When low-density a-InGaZnO4 containing one V_O, ρ = 5.24 g cm⁻³ (N = 168 atoms, sample 8) is calculated with HSE06 (relaxed in HSE06) (remark: a learned potential made the glass; not checked against measurements), the macroscopic migration barrier, highest saddle on the easiest long-range path minus deepest-site energy, q = +2 is 1.72 eV.